DFT results

solid Fe(C13H19)2 (C13H19 has SMILES C=C(C)[CH-]C1=CCC2CC1C2(C)C) (molecular crystal, space group P21, 2 formula units per primitive cell) was studied in rev-vdW-DF2, where its mass density equals 1.258 g/cc and its cell edge length parallel to the unique axis equals 11.481 Å.
Within DD-PBE0 on HSE06 geometries, a La-on-Zr substitution paired with an Y-on-Hf substitution in HZO (#7) (polar orthorhombic phase, Hf and Zr in alternate (001) planes, charge -1, spin 1/2, about C1 symmetry, nucleus: Hf with 7 O at 2.01 to 2.34 Å, 2.06 Å from the atom with the most spin) (remark: this charge is never the stable one) is found to have a site spin magnetisation (Voronoi-cell integration) of -0.011 electrons.
The recoil ejection of HfF from the surface of initially bare amorphous HfO2, then modified (added HF: 0.8 per nm²) (kick along the outward normal to the group HfF as a whole, which has 5 Hf-O bonds to the surface and whose Hf lies 2.00 Å below the highest atom, 1.19 nm² cell at 0 K) was studied in r2SCAN (remark: not checked against measurements; a learned potential made the glass), where its single-point removal energy of neutral HfF with no geometry optimization equals 19.28 eV.
Within HSE06, a Bi-on-Al substitution in α-alumina (charge -1, spin 1/2, about C3 symmetry, nucleus: Bi with 3 O at 2.14 Å, part of the defect and with the most spin) (remark: the isotropic part lacks core polarization) is found to have an A_iso(²⁰⁹Bi) of -1224 MHz and an anisotropic ²⁰⁹Bi hyperfine constant b (A∥ = a + 2b) of 955 MHz.
Within r2SCAN on HSE06 geometries, an Y-on-Al substitution paired with a vacancy on the Al sublattice in aluminum nitride (charge -2, spin 1/2, about Cs symmetry, nucleus: Y with 4 N at 2.17 to 2.26 Å, part of the defect, 4.51 Å from the atom with the most spin) (remark: the isotropic part lacks core polarization) is found to have an isotropic part of the ⁸⁹Y hyperfine tensor of 0.42 MHz and an A_dip(⁸⁹Y) (A∥ = A_iso + 2A_dip) of -0.58 MHz.
the reaction cyclo[C(CH3)(SiCl)CHCHCHCH]* → (MeCp)* + SiCl* on Si-terminated HfSi(210) (axes b < c < a) was studied in harmonic transition-state theory on optB88-vdW//rev-vdW-DF2 (remark: the same calculation in rev-vdW-DF2 missed its lab check on barriers; a lower path, on which other bonds change too, may exist), where its 200 °C forward rate constant, log10(k/s⁻¹) equals 6.6, its 300 °C forward rate constant, log10(k/s⁻¹) equals 7.8, its 400 °C forward rate constant, log10(k/s⁻¹) equals 8.6 and its base-10 logarithm of the per-site reverse rate constant in s⁻¹ at 300 °C and unit coverages equals 4.3.
Within r2SCAN, interstitial C in a stack of monoclinic HfO₂(010) between TiN(001) electrodes with 7.5 extra O per nm² (0.7 Å from the electrode's outer plane at interface 1, 9.4×10¹³ per cm²) (remark: one site in one model; another form of the defect shifts it differently; only its sign was checked against measurements) is found to have a Δφbn (positive if EWF rises) of 0.02 eV.
A gain peak (mostly the bend of OH bonded to Al and Si) in the infrared difference spectrum (after less before, reacting groups only, field normal to the surface, 20 cm-1 line width) of the step Al-O-H* + HfCl4 → Al-O-HfCl3* + HCl (earlier: AlMe3 monomer binds at O-H and loses Me as CH4, then H2O replaces the grafted group's Me with OH, releasing CH4 (twice)) on α-cristobalite SiO2(101) with 4.9 single silanols per nm² (1.6 nm² cell) was studied in r2SCAN+rVV10 (remark: not checked against measurements; the product may have lower forms), where its per-cell gain in infrared absorption intensity, given as that of one equally tall line equals 100 km/mol.